Simulation summary

At the DFT (PBE) level, BaCaTi₂O₆ in P4/mmm, tetragonal (under +1.8% shear between [110] and [001]) shows a theoretical lowest direct bandgap of 2.131 eV.

According to r2SCAN meta-GGA, LiPdGa₂ in Fm-3m, cubic (biaxially strained by +2.4% in the (001) plane) (remark: without LO-TO splitting) has an ω_max(Γ) of 359 1/cm.

According to MACE-MPA-0 (machine-learned potential), LuSbO₃ in R-3, rhombohedral has a bulk modulus of 49 GPa.

According to GFN1-xTB (tight binding), Mo₃ReS₈ in P-6m2, hexagonal (at 1 gigapascals) (remark: doubtful: it relaxed to a cell whose proportions differ from the given one's by over 8%) has an electronic DOS in a window of about ±0.4 eV centered on the Fermi energy of 0.211 states/eV per atom.